First-principles data

## FeRh4Al5 (P4/mmm), element: Fe
r2SCAN, contact part results
Fermi contact hyperfine field at Fe: 3.5 T